TASK on r2SCAN+rVV10 geometries gives 2H-WS2 (P63/mmc) substitutionally doped with germanium to 7.7×10²⁰ cm⁻³ (2.08% of the sulfur sites) (bulk layered crystal, periodic array of neutral dopants, at the undoped r2SCAN+rVV10 lattice, site symmetry 3m, no spin-orbit coupling) (remark: not checked against measurements; another form is close in energy, and other methods may prefer it) a computed ⟨E⟩ − E_v of the minority-spin impurity band in the bandgap of 0.15 eV, a computed E_bottom(in-gap impurity band, minority spin) − E_VBM of 0.10 eV, a computed upper limit of the minority-spin band of impurity gap states above the valence-band maximum (VBM) of 0.25 eV, an in-gap impurity band (IB) occupancy for minority spin of 2 %, a projection of the spin-down (minority) in-gap impurity band onto the Ge atom of 16 % and a degree of localisation of the minority-spin in-gap impurity band on the atoms neighbouring Ge of 43 %.
r2SCAN gives an O atom (bonded to 2 In and 1 Zn; to 2 In, 1 Ga and 1 Zn without the defect; 2.26 Å from the defect) at an O vacancy (charge +2; the missing O was bonded to 3 In; nearest metals In at 2.3 Å, In at 2.4 Å, In at 2.5 Å, Zn at 3.2 Å and In at 3.4 Å) in amorphous indium gallium zinc oxide with an atomic ratio of In:Ga:Zn = 2:1:2 (remark: such values missed their lab check; a learned potential made the glass; includes a lasting rearrangement of the glass) a nuclear quadrupole coupling constant C_Q of ¹⁷O of 5.69 MHz and an electric field gradient asymmetry parameter of 0.33.
PBEsol predicts that a (110) superlattice of perovskite BaTiO3 and BaSnO3 (2 and 2 cation planes in turn, stress-free, space group Pma2, pseudocubic axes a ≤ b) (remark: the same calculation in PBEsol on the r2SCAN+rVV10 structure missed its lab check) has an a-axis high-frequency permittivity ε_∞ of 5.37, a relative permittivity at optical frequencies for E ∥ b of 5.37 and a cc component of the high-frequency dielectric tensor ε_∞ of 5.05.
PBEsol on r2SCAN geometries predicts that vanadium diffusion via vacancies in RuSi (#221) (on Ru's site, paired with a vacancy of Ru) (remark: not checked against measurements; an upper bound; activation energies built on it missed their lab check) has an activation energy for migration in three dimensions of 3.29 eV and a peak energy of the highest impurity–vacancy exchange step, measured from the most strongly bound impurity–vacancy pair of 2.55 eV.